1. trigonal VMg$_{2}$O$_{3}$ [No. 164]: r2SCAN+U effective mass of holes in the a–b plane 4.4 mₑ
2. perovskite CrScO$_{3}$: r2SCAN+U m$_{h}$* along b 4.2 mₑ, hole mass along the a-axis 5.1 mₑ, m*$_{h}$,∥c 7.2 mₑ
3. tetragonal GaTlLi$_{2}$Se$_{4}$ [No. 82]: r2SCAN+rVV10 effective mass of holes in the a–b plane 1.0 mₑ, m*$_{h}$,∥c 0.94 mₑ
4. Li2BaSnS4 [I-42m]: r2SCAN meta-GGA effective mass of holes in the a–b plane 0.92 mₑ, m*$_{h}$,∥c 1.8 mₑ
5. tetragonal La$_{10}$Se$_{19}$ [No. 86]: r2SCAN+rVV10 effective mass of holes in the a–b plane 0.44 mₑ
6. rhombohedral Ce$_{3}$NaRb$_{3}$Se$_{8}$ [No. 166]: r2SCAN+rVV10 effective mass of holes in the a–b plane 2.9 mₑ, m*$_{h}$,∥c 6.9 mₑ
7. monoclinic PaPb$_{2}$Na$_{3}$Te$_{6}$ [No. 12]: r2SCAN+rVV10 hole mass along the a-axis 0.36 mₑ, m$_{h}$* along b 0.61 mₑ, hole effective mass perpendicular to the ab plane 1.8 mₑ
8. UOBr2 [Cm]: r2SCAN+rVV10 hole mass along the a-axis 3.9 mₑ, m$_{h}$* along b 10 mₑ
9. orthorhombic NbLiRb$_{2}$S$_{4}$ [No. 70]: r2SCAN+rVV10 hole mass along the a-axis 1.3 mₑ, m*$_{h}$,∥c 1.8 mₑ, m$_{h}$* along b 5.5 mₑ
10. RbLiWO4 [Cc]: r2SCAN meta-GGA m*$_{h}$,∥c 4.4 mₑ, m$_{h}$* along b 12 mₑ, effective mass of holes normal to the (100) plane 23 mₑ
11. rhombohedral SnMnTl$_{2}$I$_{6}$ [No. 146]: r2SCAN+U+rVV10 effective mass of holes in the a–b plane 1.9 mₑ, m*$_{h}$,∥c 1.9 mₑ
12. monoclinic TaSrNaS$_{4}$ [No. 11]: r2SCAN+rVV10 m$_{h}$* along b 0.67 mₑ, effective mass of holes at 9° to the bc-plane normal 3.6 mₑ, hole band mass in a direction inclined at 9° to [001] 6.6 mₑ
13. monoclinic MoErSr$_{2}$O$_{6}$ [No. 14]: r2SCAN+U valence-band hole effective mass at an angle of 7° to the reciprocal axis c* 2.3 mₑ, m$_{h}$* along b 3.9 mₑ, hole eff. mass (7° from a) 13 mₑ
14. tetragonal TlK$_{3}$F$_{4}$ [No. 139]: r2SCAN meta-GGA effective mass of holes in the a–b plane 0.54 mₑ, m*$_{h}$,∥c 19 mₑ
15. monoclinic Ag$_{2}$KF$_{4}$ [No. 15]: r2SCAN meta-GGA effective mass of holes at 21° to the bc-plane normal 21 mₑ, m$_{h}$* along b 22 mₑ
16. TiO(SO4)·H2O [P212121]: r2SCAN meta-GGA hole mass along the a-axis 0.75 mₑ
17. triclinic N$_{8}$H$_{20}$P$_{4}$O$_{12}$ [No. 2]: r2SCAN+rVV10 hole effective mass along a direction 18° from [01$\bar{1}$] 5.6 mₑ, effective mass of holes at 13° to the bc-plane normal 11 mₑ
18. tetragonal Cu$_{2}$AgPSe$_{4}$ [No. 121]: r2SCAN meta-GGA effective mass of holes in the a–b plane 0.62 mₑ, m*$_{h}$,∥c 0.45 mₑ
19. tetragonal MgLiFrS$_{2}$ [No. 119]: r2SCAN+rVV10 effective mass of holes in the a–b plane 2.9 mₑ, m*$_{h}$,∥c 3.0 mₑ
20. CaMn2P2 [P-3m1]: r2SCAN meta-GGA effective mass of holes in the a–b plane 1.3 mₑ, m*$_{h}$,∥c 2.4 mₑ
21. tetragonal Mg$_{2}$K$_{3}$H$_{7}$ [No. 139]: r2SCAN meta-GGA effective mass of holes in the a–b plane 0.81 mₑ, m*$_{h}$,∥c 18 mₑ
22. tetragonal EuSr$_{2}$AsCl$_{3}$ [No. 123]: r2SCAN+rVV10 effective mass of holes in the a–b plane 16 mₑ, m*$_{h}$,∥c 16 mₑ
23. tetragonal VCrMg$_{14}$O$_{16}$ [No. 123]: r2SCAN+U effective mass of holes in the a–b plane 25 mₑ
24. monoclinic C$_{8}$H$_{8}$FNO [No. 9]: r2SCAN+rVV10 hole mass along the a-axis 1.2 mₑ
25. Sr2Cu(PO4)2 [C2/m]: r2SCAN meta-GGA hole eff. mass (5° from a) 5.2 mₑ, m$_{h}$* along b 11 mₑ, valence-band hole effective mass at an angle of 5° to the reciprocal axis c* 31 mₑ
26. CaFe2Br8 [C2/m]: r2SCAN+U+rVV10 m$_{h}$* along b 2.0 mₑ, hole effective mass along a direction 3° from [101] 11 mₑ, hole band mass in a direction inclined at 24° to [001] 12 mₑ
27. monoclinic CoN$_{2}$H$_{6}$Cl$_{2}$ [No. 12]: r2SCAN+U+rVV10 m$_{h}$* along b 3.4 mₑ, m*$_{h}$,∥c 4.6 mₑ, effective mass of holes normal to the (100) plane 33 mₑ
28. trigonal Zn$_{2}$SrN$_{2}$ [No. 164]: r2SCAN meta-GGA effective mass of holes in the a–b plane 0.62 mₑ, m*$_{h}$,∥c 1.4 mₑ
29. K2NiF4-type ZnRb$_{2}$F$_{4}$: r2SCAN meta-GGA effective mass of holes in the a–b plane 1.1 mₑ
30. trigonal SiH [No. 164]: r2SCAN+rVV10 effective mass of holes in the a–b plane 0.34 mₑ, m*$_{h}$,∥c 21 mₑ
31. orthorhombic MoNp$_{2}$LiO$_{8}$ [No. 65]: r2SCAN meta-GGA m$_{h}$* along b 5.1 mₑ, m*$_{h}$,∥c 8.8 mₑ, hole mass along the a-axis 49 mₑ
32. tetragonal ZnMgRb$_{2}$F$_{6}$ [No. 123]: r2SCAN meta-GGA effective mass of holes in the a–b plane 9.4 mₑ, m*$_{h}$,∥c 0.89 mₑ